Calculated properties

| crystal | space group | system | method | remark | magnetization M [Bohr magnetons per atom] | measured |
|---|---|---|---|---|---|---|
| Mn2FeCo | R3m | (11-20) surface, 4.9 Å film | r2SCAN | - | 3.18 | - |
| FeCo₄Ni₃ | R3m | (112̄0)-oriented surface, 3.7 Å film | PBEsol | - | 1.54 | - |
| RuCu | - | slab model of the (112̄0) surface, about 8 Å thick, with Co for the outermost Ru | r2SCAN | - | 0.66 | - |
| WMo2Cr | F-43m | (110) surface, 8.7 Å film | LDA | doubtful | 0.11 | - |
| Mn₄NiPd₅Cu₂ | I4/mmm | - | N12 | - | 1.45 | - |
| Cs₂NaTiF₆ | Fm3̄m | (110)-oriented surface, 12.3 Å film | r2SCAN | - | 0.10 | - |
| Fe8N | I4/mmm | (101) surface, 16.5 Å film | HISS | - | 2.56 | - |
| CsCuF3 | P4/mbm | - | HSE06 | - | 0.20 | - |
| VS₂ | Cmce | ultrathin sheet, 3 layers | mBEEF | - | 0.33 | - |
| ErCuAl | P6̄2m | - | HSE06 | - | 1.03 | saturation moment per atom 2.42 μB (Fe2P type, printed per rare-earth atom) |
| Ta₂VO₆ | P3̄1m | (112̄0)-oriented surface, 5.2 Å film | PBEsol | - | 0.33 | - |
| RuCoNi | C2/m | (100) surface, 10.5 Å film | SOGGA | - | 0.56 | - |
| TaMnNi₅Rh | Pmmm | - | r2SCAN | - | 0.67 | - |
| CuPtF₆ | R3̄ | (101̄0)-oriented surface, 5.8 Å film | HSE06 | - | 0.12 | - |
| Co₃Ag₂Al | C2/m | (100)-oriented surface, 8.1 Å film | SOGGA | - | 0.78 | - |
| BaTiNiAs2 | I-4m2 | (100) surface, 6.0 Å film | PBEsol | - | 0.17 | - |
| CdMn₂Br₆ | C2/m | ultrathin sheet, 2 layers | rev-vdW-DF2 | - | 1.11 | - |
| Fe₂CoPdNi₂ | - | slab model of the (100) surface, about 11 Å thick (on the ordered crystal's own axes), with Au for the outermost Ni | BLYP | - | 1.40 | - |
| Co3PtNi2 | C2/m | (100) surface, 11.4 Å film | HSE06 | - | 1.41 | - |
| MnFe₂ZnN | P4/mmm | - | PBEsol | - | 0.76 | - |
| MgFe₂ | P6₃/mmc | (101̄0)-oriented surface, 12.4 Å film | r²SCAN+rVV10 | - | 1.72 | - |
| Fe₄Co₃Pd | I4/mmm | (100)-oriented surface, 9.6 Å film | HISS | - | 2.31 | - |
| Co | P6/mmm | - | PBEsol+SOC | - | 1.61 | Co (hcp, P63/mmc): saturation moment per atom 1.71 μB |
| Pb2TaRuO6 | R-3 | (11-20) surface, 8.5 Å film | r2SCAN | - | 0.10 | - |
| NiAgF₂ | R3̄m | (112̄0)-oriented surface, 4.4 Å film | AM05 | - | 0.44 | - |
| ZrFeH | Pmma | - | PBEsol | - | 0.32 | - |
| Ta₂CoAl₃ | P6₃/mmc | (101̄0)-oriented surface, 4.4 Å film | PBEsol | - | 0.11 | - |
| Hf₂WTiO₈ | Cmm2 | (100)-oriented surface, 10.0 Å film | r2SCAN | doubtful | 0.17 | - |
| Mo2VSe5Te | Cm | - | r2SCAN | - | 0.10 | - |
| Mn4CoAl5 | P4/mmm | - | r²SCAN+rVV10 | - | 1.05 | - |
| KOsF₆ | R3̄ | (112̄0)-oriented surface, 3.8 Å film | PBEsol | - | 0.38 | - |
| CoCu5 | Pm | - | PBEsol | - | 0.23 | - |